1. pristine monoclinic HfO2(-111), Cl atom (bonded to Si, and to Hf of the surface; Cl-Si 2.15 Å, Cl-surface Hf 2.83 Å) of intact adsorbed Si2Cl6, coverage 0.76 per nm²: r2SCAN+rVV10 (remark: at best metastable, as a reacted form is lower) vertical offset Δz from the highest non-H atom of the pre-adsorption surface 1.3 angstrom